crystal; symmetry; system; functional; remark; IP [eV]
ReMo₃TaS₁₀; -; nanosheet; PBEsol; -; 5.33
In4AlP3Sb2; I-4m2; (100) surface, 6.4 Å film; r2SCAN; -; 4.84
PtTeSe₄; -; neutral platinum-on-selenium antisite defect (Pt_{Se}) (next to 2 Pt and 1 Te) in a sheet, 36-atom simulation cell; HSEsol; doubtful; 5.46
Mg2ZnS2Se; Cmc21; (100) surface, 17.9 Å film; HSE06; -; 6.60